DFT results

## amorphous phase of InGaZnO4 (270 K/ps quench), Ga atom (bonded to 4 O; 1.55 Å from the defect) at an O vacancy (charge +2; the missing O was bonded to 1 In and 2 Ga; nearest metals Ga at 1.6 Å, Ga at 2.1 Å, In at 2.3 Å, In at 3.3 Å and Zn at 3.6 Å)
DFT (r2SCAN) results
remark: such values missed their lab check; a learned potential made the glass; includes a lasting rearrangement of the glass
C_Q(⁷¹Ga): -14.5 MHz
electric field gradient asymmetry parameter: 0.50